crystal  space group  case  method  remark  result
La2Y2GePTe2  P2/m  -  optPBE-vdW  -  density of states within about 0.4 eV of the Fermi level 0.331 states/eV per atom; energy of mixing from La4GePTe2 and Y4GePTe2 in the P2/m structure 24.71 meV/atom
Nb4Rh4Sn3Sb  P-43m  +1% biaxial strain in the (111) plane  TM  -  density of states within about 0.4 eV of the Fermi level 0.887 states/eV per atom
ordered TaPTe0.75Se0.25  C2  -  HSE06 hybrid DFT  -  density of states within about 0.4 eV of the Fermi level 0.308 states/eV per atom; energy of mixing from TaPSe and TaPTe in the Immm structure 19.01 meV/atom
Ca3YLu2Co6  Cmmm  -  HSE12  -  density of states within about 0.4 eV of the Fermi level 0.425 states/eV per atom
CaAgSn  C2  -  r2SCAN meta-GGA  -  density of states within about 0.4 eV of the Fermi level 0.294 states/eV per atom; highest zone-centre vibration of the computed cell 197.1 cm⁻¹
RbNbF3  Pm-3m  -  r2SCAN meta-GGA  doubtful: a missing or small moment may come from starting with too little spin, or none  density of states within about 0.4 eV of the Fermi level 0.967 states/eV per atom
In4AuSb5  Imm2  -  DFT-LDA  -  density of states within about 0.4 eV of the Fermi level 0.423 states/eV per atom
VMo2S4  C2/m  -  DFT (PBEsol)  not the ground state  density of states within about 0.4 eV of the Fermi level 0.589 states/eV per atom; spin polarisation near the Fermi level -4.35 %; largest spin moment on one atom 1.180 μB
FeCoPt2  P4/mmm  -  vdW-DF-cx  -  density of states within about 0.4 eV of the Fermi level 0.911 states/eV per atom; spin polarisation near the Fermi level -37.25 %; largest spin moment on one atom 2.952 μB
Be2TeO  P-4m2  -  DFT-LDA  -  density of states within about 0.4 eV of the Fermi level 0.065 states/eV per atom
TaRuN  P4/nmm  -  DFT-LDA  -  density of states within about 0.4 eV of the Fermi level 0.657 states/eV per atom
ordered W0.5Mo0.5Si1.75Ge0.25  I4mm  -  optB88-vdW  -  density of states within about 0.4 eV of the Fermi level 0.154 states/eV per atom
W8Al3C  P422  -  HSE06 hybrid DFT  -  density of states within about 0.4 eV of the Fermi level 0.426 states/eV per atom; shear modulus (Hill average) 124.9 GPa; Young's modulus (Hill average) 324.1 GPa; highest zone-centre vibration of the computed cell 584.7 cm⁻¹; Poisson's ratio (Hill average) 0.297; longitudinal speed of sound in a polycrystal 5.341 km/s
Sc3IrPt2  C2/m  -  DFT (PBEsol)  doubtful: the cells may differ in a second way, such as a distortion that only some of them made, so their differences needn't come from the stated change  density of states within about 0.4 eV of the Fermi level 0.575 states/eV per atom
Hf3Nb5Ru4  I4/mmm  -2% uniaxial strain along [001]  r2SCAN meta-GGA  -  density of states within about 0.4 eV of the Fermi level 0.725 states/eV per atom; energy relative to the unstrained cell 2.876 meV/atom; uniaxial stress, positive in tension -2.749 GPa
Si6GeCSn4  C2  +2.4% biaxial strain in the (001) plane  DFT (PBEsol)  -  density of states within about 0.4 eV of the Fermi level 0.173 states/eV per atom; energy relative to the unstrained cell 9.088 meV/atom; mean in-plane stress, positive in tension 2.602 GPa
CrAg5  Cmmm  -  AM05  -  density of states within about 0.4 eV of the Fermi level 0.341 states/eV per atom; largest spin moment on one atom 3.829 μB
Cu2CdGeSeSTe2  Cm  -  optPBE-vdW  -  density of states within about 0.4 eV of the Fermi level 0.183 states/eV per atom
Nb3CuAu2Zn6  Cmmm  -3.6% uniaxial strain along [010]  HISS+SOC  -  density of states within about 0.4 eV of the Fermi level 0.305 states/eV per atom; uniaxial stress, positive in tension -3.078 GPa
TiNb2  I4/mmm  -  r2SCAN+D3(BJ)-ATM  -  density of states within about 0.4 eV of the Fermi level 1.521 states/eV per atom
ordered GeS0.75Se0.75Te0.5  P3m1  on the lattice of Sn4S3Se3Te2  rVV10  -  density of states within about 0.4 eV of the Fermi level 0.669 states/eV per atom
NbAu  P4/mmm  -  r2SCAN meta-GGA  -  density of states within about 0.4 eV of the Fermi level 0.801 states/eV per atom
B2 ScAg  Pm-3m  -  DFT-LDA  -  density of states within about 0.4 eV of the Fermi level 1.060 states/eV per atom
Ti3NbV2Bi2  I4mm  -  r2SCAN meta-GGA  -  density of states within about 0.4 eV of the Fermi level 0.818 states/eV per atom; highest zone-centre vibration of the computed cell 258.4 cm⁻¹; energy of mixing from Ti2VBi and Nb2VBi in the P4/mmm structure -5.883 meV/atom
CaAuIn2  Cmcm  -  r2SCAN meta-GGA  -  density of states within about 0.4 eV of the Fermi level 0.301 states/eV per atom; highest zone-centre vibration of the computed cell 179.4 cm⁻¹
Ca2Fe3CoSi4  C222  -  r2SCAN meta-GGA  doubtful  density of states within about 0.4 eV of the Fermi level 0.573 states/eV per atom; spin polarisation near the Fermi level -21.60 %; highest zone-centre vibration of the computed cell 374.9 cm⁻¹; largest spin moment on one atom 2.312 μB; energy of mixing from CaFe2Si2 and CaCo2Si2 in the I4/mmm structure 27.43 meV/atom
Ta5Co  P2/m  -  DFT (PBEsol)  -  density of states within about 0.4 eV of the Fermi level 0.825 states/eV per atom; spin polarisation near the Fermi level 1.64 %; highest zone-centre vibration of the computed cell 196.8 cm⁻¹; largest spin moment on one atom 0.686 μB
Al3GaN2AsP  Cm  -  r2SCAN+SOC  -  density of states within about 0.4 eV of the Fermi level 0.129 states/eV per atom
LaAgAuSi2  F222  -  r2SCAN meta-GGA  -  density of states within about 0.4 eV of the Fermi level 0.245 states/eV per atom; highest zone-centre vibration of the computed cell 421.2 cm⁻¹; energy of mixing from LaAg2Si2 and LaAu2Si2 in the I4/mmm structure -13.90 meV/atom
LuTi2Al2Ga2  Imm2  -  OFR2  -  density of states within about 0.4 eV of the Fermi level 0.804 states/eV per atom; energy of mixing from LuTi2Ga4 and LuTi2Al4 in the I4/mmm structure -0.304 meV/atom
MnCo2Ni2  C2/m  -  r2SCAN meta-GGA  -  density of states within about 0.4 eV of the Fermi level 0.814 states/eV per atom; spin polarisation near the Fermi level -62.55 %; largest spin moment on one atom 3.539 μB
NiPt2Rh  P4/mmm  -  DFT-LDA  -  density of states within about 0.4 eV of the Fermi level 1.553 states/eV per atom; spin polarisation near the Fermi level -18.84 %; largest spin moment on one atom 0.657 μB